Simulation summary

Task: estimate the r2SCAN+U result for CrSn2V3(PO4)6 [P1, #1].
Answer: site moments (Cr) 2.39 μB

Q: What does r2SCAN+rVV10 give for Cs3PaPu2Te6 [C2/m]?
A: The site moments (Pa) is 1.18 μB and the site moments (Pu) is 5.23 μB.

Q: What does r2SCAN give for Co3FeS4 [P-43m]?
A: The site moments (Co) is 1.84 μB and the site moments (Fe) is -2.89 μB.

Task: estimate the r2SCAN+rVV10 result for Fr2TaBr6 [Fm-3m].
Answer: site moments (Ta) 0.62 μB

Q: What does r2SCAN give for Fe5CoSi2 [P-4m2]?
A: The site moments (Co) is 1.18 μB and the site moments (Si) is -0.08 μB.

Task: estimate the r2SCAN result for Li2ScTiS4 [P2/m, #10].
Answer: site moments (Sc) 0.04 μB and site moments (Ti) 0.75 μB

Experimentally, CoS2 (phase not stated) has an ordered moment of 0.92 μB (single crystal, for Co, 1.8 K, polarized neutron scattering).
Q: What does r2SCAN give for CoS2 [Pnnm]?
A: The site moments (Co) is 1.06 μB.

Q: What does r2SCAN+U+rVV10 give for Cs4LiMn3Br12 [Im-3m, #229]?
A: The site moments (Mn) is 4.40 μB.

Task: estimate the r2SCAN result for Y3MgCo2 [P4/mmm, #123].
Answer: site moments (Mg) 0.07 μB and site moments (Co) 1.48 μB

Task: estimate the r2SCAN result for Ba2PdCrO6 [P-3m1].
Answer: site moments (Cr) 1.61 μB

Q: What does r2SCAN give for Rh2FeSi [I4/mmm]?
A: The site moments (Rh) is 0.43 μB and the site moments (Fe) is 3.30 μB.

Q: What does r2SCAN+U give for SrMg30CrO32 [P4/mmm]?
A: The site moments (Cr) is 3.02 μB.

Q: What does r2SCAN+U give for BaCeCl5 [C2/c, #15]?
A: The site moments (Ce) is 0.99 μB.

Q: What does r2SCAN give for Am2Ru2O7 [Fd-3m, #227]?
A: The site moments (Am) is 5.21 μB.

Q: What does r2SCAN give for RuSb2O6 [P4_2/mnm, #136]?
A: The site moments (Ru) is 0.14 μB.

Task: estimate the r2SCAN result for LaRhSbO6 [P312, #149].
Answer: site moments (Rh) 0.52 μB

Q: What does r2SCAN give for K2Ni2NpSe4 [C2/m, #12]?
A: The site moments (Ni) is -1.09 μB and the site moments (Np) is 3.47 μB.

Q: What does r2SCAN+U give for SrCeO2I [Cmcm, #63]?
A: The site moments (Ce) is 0.92 μB.

Task: estimate the r2SCAN result for Fe6Ge2P [P-62m, #189].
Answer: site moments (Ge) -0.09 μB and site moments (P) -0.08 μB

Task: estimate the r2SCAN result for Mn2Pu3N6 [I4/mmm, #139].
Answer: site moments (Mn) 2.23 μB

Q: What does r2SCAN give for Zr2PdGa3 [P63/mmc]?
A: The site moments (Zr) is 0.51 μB and the site moments (Pd) is 0.06 μB.

Q: What does r2SCAN give for U2PS [R-3m, #166]?
A: The site moments (U) is 2.28 μB, the site moments (P) is -0.08 μB and the site moments (S) is -0.05 μB.

Task: estimate the r2SCAN result for Li3Ce2USe6 [C2/m, #12].
Answer: site moments (Ce) 1.05 μB and site moments (U) 2.61 μB

Q: What does r2SCAN give for Zr2PtAuAl2 [P-6m2, #187]?
A: The site moments (Zr) is 0.32 μB, the site moments (Pt) is 0.08 μB and the site moments (Au) is 0.04 μB.